Computed values

- amorphous Zr2Al2O7, reaction Zr-O + H2 → Zr-H + H-O of one molecule with one Zr-O bond, at one 2.16 Å bond picked as typical, with the attacked Zr bonded to 6 O, and the leaving O to 1 Al and 2 Zr at angles of 117° and 125° to the bond: transition-state theory on r2SCAN+rVV10 (remark: not checked against measurements; a learned potential made the glass; other bonds change too; may be several orders of magnitude too high; the search is unsure in glasses with a metal; the attacked bond doesn't fully break; no tunnelling or back reaction) base-10 logarithm of the unimolecular rate constant in s⁻¹ for reaction of the pre-reactive complex at 25 °C -14.1, reaction rate per bond at 25 °C in equilibrium with a gas reservoir at 1 bar (log10 of the value in s⁻¹) -36.8
- N diffusion into the Ni/Si-terminated NiSi(010) surface, axes b < a < c, 1.7 N atoms/nm², from its most stable site on the surface to that up to 2.15 Å deep: RPBE + harmonic transition-state theory on rescaled rev-vdW-DF2 geometries and vibrations (remark: not checked against measurements; a whole plane shifted sideways, so it may depend on the slab's size) log10 k (k in s⁻¹) at 200 °C -9.8, log10 k (k in s⁻¹) at 300 °C -5.8, log10 k (k in s⁻¹) at 400 °C -3.0
- amorphous In2O3, reaction In-O + NH3 → In-NH2 + H-O of one molecule with one In-O bond, at one 2.21 Å bond picked for a low transition state, with the attacked In bonded to 5 O, and the leaving O to 4 In at angles of 86°, 94° and 146° to the bond: transition-state theory on r2SCAN+rVV10 (remark: not checked against measurements; a learned potential made the glass; other bonds change too; may be several orders of magnitude too high; the search is unsure in glasses with a metal; no tunnelling or back reaction) base-10 logarithm of the unimolecular rate constant in s⁻¹ for reaction of the pre-reactive complex at 25 °C 8.4
- near-surface H diffusion into the Si-terminated PtSi(011) slab, axes b < a < c, the most weakly bound atom of an adsorbed layer of 10.1 H atoms/nm² (8 per cell), with the others left on the surface, from its most stable site up to 2.37 Å deep to that 2.37 to 4.73 Å deep, no tunneling: r2SCAN+rVV10 + harmonic transition-state theory on rescaled rev-vdW-DF2 geometries and vibrations (remark: not checked against measurements) log10 k (k in s⁻¹) at 200 °C 7.9, log10 k (k in s⁻¹) at 300 °C 8.8, log10 k (k in s⁻¹) at 400 °C 9.4
- outdiffusion of boron at the Al3Ti(110) surface with Al termination, 1.4 B nm⁻², initial state: lowest-energy site 2.15–5 Å deep, final state: lowest-energy site ≤ 2.15 Å deep: rev-vdW-DF2 + harmonic transition-state theory (remark: not checked against measurements) log10 k (k in s⁻¹) at 200 °C 1.4, log10 k (k in s⁻¹) at 300 °C 3.4, log10 k (k in s⁻¹) at 400 °C 4.8
- amorphous CaMgSi2O6, reaction Si-O + HF → Si-F + H-O of one molecule with one Si-O bond, at one 1.67 Å bond picked as typical, with the attacked Si bonded to 4 O, and the leaving O to 2 Si and 1 Ca at angles of 88° and 111° to the bond: transition-state theory on r2SCAN+rVV10 (remark: not checked against measurements; a learned potential made the glass; other bonds change too; the search is unsure in glasses with a metal; includes the molecule's move from another atom, where it may react more easily; rough, as the saddle's unstable mode wasn't resolved; no tunnelling or back reaction) base-10 logarithm of the unimolecular rate constant in s⁻¹ for reaction of the pre-reactive complex at 400 °C 3.3, base-10 logarithm of the unimolecular rate constant in s⁻¹ for reaction of the pre-reactive complex at 900 °C 7.4
- organosilicate glass (SiCOH) with CH3/Si = 1/3 (Si30C10O55H30 model), reaction Si-O + H2S → Si-SH + H-O of one molecule with one Si-O bond, attack on Si bonded to 4 O, cleaving one typical 1.62 Å bond to O that bridges 2 Si at 136°: transition-state theory on r2SCAN+rVV10 (remark: not checked against measurements; the glass is a bond-switching model; may be several orders of magnitude too high; the highest of 2 saddles; rough, as the saddle's unstable mode wasn't resolved; no tunnelling or back reaction) base-10 logarithm of the unimolecular rate constant in s⁻¹ for reaction of the pre-reactive complex at 25 °C -28.3, reaction rate per bond at 25 °C in equilibrium with a gas reservoir at 1 bar (log10 of the value in s⁻¹) -29.1
- outward diffusion of O at the Ru(10-11) surface, the most weakly bound atom of an adsorbed layer of 10.6 O atoms/nm² (7 per cell), with the others left on the surface, from its most stable site 2.15 to 4.3 Å deep to that up to 2.15 Å deep: BEEF-vdW + harmonic transition-state theory on rescaled rev-vdW-DF2 geometries and vibrations (remark: not checked against measurements) log10 k (k in s⁻¹) at 200 °C -1.1, log10 k (k in s⁻¹) at 300 °C 1.4, log10 k (k in s⁻¹) at 400 °C 3.1
- near-surface O diffusion into the Si-terminated TaSi2(10-12) slab, 9.8 oxygen adatoms per square nanometer (10 per cell), all left on the surface but the most weakly bound, which moves from its best surface site to its best buried site no deeper than 2.15 Å: rev-vdW-DF2 + harmonic transition-state theory (remark: not checked against measurements; metastable, as a structure with one of the layer's atoms under the surface lies lower; a whole plane shifted sideways, so it may depend on the slab's size) log10 k (k in s⁻¹) at 200 °C -10.8, log10 k (k in s⁻¹) at 300 °C -6.7, log10 k (k in s⁻¹) at 400 °C -3.7
- outward diffusion of H at the Ti(0001) surface, 1.9 H atoms/nm², from its most stable site 2.15 to 4.3 Å deep to that up to 2.15 Å deep, no tunneling: BEEF-vdW + harmonic transition-state theory on rescaled rev-vdW-DF2 geometries and vibrations (remark: the same calculation in rev-vdW-DF2 missed its lab check; magnetic, but relaxed without spin) log10 k (k in s⁻¹) at 200 °C 7.5, log10 k (k in s⁻¹) at 300 °C 8.5, log10 k (k in s⁻¹) at 400 °C 9.2
- inward diffusion of O at the C49-TiSi2(021) surface terminated by Si, axes a < c < b, 1.2 O atoms/nm², from its most stable site on the surface to that up to 2.37 Å deep: BEEF-vdW + harmonic transition-state theory on rescaled rev-vdW-DF2 geometries and vibrations (remark: not checked against measurements; the real surface would probably be partly covered by its own adatoms; the saddle leads to a state with a displaced host atom) log10 k (k in s⁻¹) at 200 °C -16.2, log10 k (k in s⁻¹) at 300 °C -11.1, log10 k (k in s⁻¹) at 400 °C -7.5
- F out-diffusion at the Si/Ti-terminated Ti5Si3(0001) surface, 4.2 F/nm² adlayer (2/cell), weakest-bound atom, 2.15–4.3 Å deep → subsurface ≤ 2.15 Å deep, most stable site of each range, rest on the surface: r2SCAN+rVV10 + harmonic transition-state theory on rescaled rev-vdW-DF2 geometries and vibrations (remark: not checked against measurements; the slab may have a lower magnetic state) log10 k (k in s⁻¹) at 200 °C -13.4, log10 k (k in s⁻¹) at 300 °C -8.8, log10 k (k in s⁻¹) at 400 °C -5.7
- N out-diffusion at the Mo(111) surface, 5.8 N/nm² adlayer (3/cell), weakest-bound atom, 2.15–4.3 Å deep → subsurface ≤ 2.15 Å deep, most stable site of each range, rest on the surface: r2SCAN+rVV10 + harmonic transition-state theory on rescaled rev-vdW-DF2 geometries and vibrations (remark: not checked against measurements) log10 k (k in s⁻¹) at 200 °C -1.6, log10 k (k in s⁻¹) at 300 °C 1.0, log10 k (k in s⁻¹) at 400 °C 2.8
- near-surface B diffusion into the Si-terminated NiSi2(111) slab, 2.0 B atoms per nm², from the lowest-energy adsorption site to the lowest-energy subsurface site at depth ≤ 2.58 Å: r2SCAN+rVV10 + harmonic transition-state theory on rescaled rev-vdW-DF2 geometries and vibrations (remark: not checked against measurements; a lower route may have been missed; rough, as the saddle is mainly a motion of other atoms; the saddle leads to a state with a displaced host atom) log10 k (k in s⁻¹) at 200 °C 0.7, log10 k (k in s⁻¹) at 300 °C 2.9, log10 k (k in s⁻¹) at 400 °C 4.4
- near-surface F diffusion into the Si-terminated Mo3Si(110) slab, 10.3 fluorine adatoms per square nanometer (7 per cell), all left on the surface but the most weakly bound, which moves from its best surface site to its best buried site no deeper than 2.15 Å: r2SCAN+rVV10 + harmonic transition-state theory on rescaled rev-vdW-DF2 geometries and vibrations (remark: not checked against measurements; metastable, as a structure with another adatom moved lies lower; the saddle leads to a state with another adatom moved) log10 k (k in s⁻¹) at 200 °C -43.3, log10 k (k in s⁻¹) at 300 °C -33.6, log10 k (k in s⁻¹) at 400 °C -26.8
- Cl diffusion into the Al-terminated γ-TiAl(110) surface, indices of the four-atom cell, 1.5 Cl atoms/nm², from its most stable site up to 2.15 Å deep to that 2.15 to 5 Å deep: BEEF-vdW + harmonic transition-state theory on rescaled rev-vdW-DF2 geometries and vibrations (remark: not checked against measurements; metastable, as a structure with a displaced host atom lies lower; a lower minimum on the outer side makes the barrier from there higher; the saddle leads to a state with a displaced host atom) log10 k (k in s⁻¹) at 200 °C -7.0, log10 k (k in s⁻¹) at 300 °C -3.5, log10 k (k in s⁻¹) at 400 °C -1.0
- amorphous La2Si2O7, reaction Si-O + H2 → Si-H + H-O of one molecule with one Si-O bond, at one 1.63 Å bond picked as typical, with the attacked Si bonded to 4 O, and the leaving O to 1 Si and 2 La at angles of 103° and 134° to the bond: transition-state theory on r2SCAN+rVV10 (remark: not checked against measurements; a learned potential made the glass; other bonds change too; the search is unsure in glasses with a metal; the highest of 2 saddles; includes the molecule's move from another atom, where it may react more easily; no tunnelling or back reaction) base-10 logarithm of the unimolecular rate constant in s⁻¹ for reaction of the pre-reactive complex at 400 °C -3.6, base-10 logarithm of the unimolecular rate constant in s⁻¹ for reaction of the pre-reactive complex at 900 °C 3.3
- non-crystalline ZrSiO4, reaction Si-O + NH3 → Si-NH2 + H-O of one molecule with one Si-O bond, attack on Si bonded to 4 O, cleaving one typical 1.64 Å bond to O that bridges 2 Si at 120°: transition-state theory on r2SCAN+rVV10 (remark: not checked against measurements; a learned potential made the glass; other bonds change too; may be several orders of magnitude too high; the search is unsure in glasses with a metal; the highest of 2 saddles; includes the molecule's move from another atom, where it may react more easily; no tunnelling or back reaction) base-10 logarithm of the unimolecular rate constant in s⁻¹ for reaction of the pre-reactive complex at 25 °C -29.3
- outward diffusive transport of carbon at the stepped (211)-oriented Rh surface, 1.4 C nm⁻², initial state: lowest-energy site 2.15–4.3 Å deep, final state: lowest-energy site ≤ 2.15 Å deep: BEEF-vdW + harmonic transition-state theory on rescaled rev-vdW-DF2 geometries and vibrations (remark: the same calculation in rev-vdW-DF2 missed its lab check) log10 k (k in s⁻¹) at 200 °C -2.7, log10 k (k in s⁻¹) at 300 °C 0.0, log10 k (k in s⁻¹) at 400 °C 1.9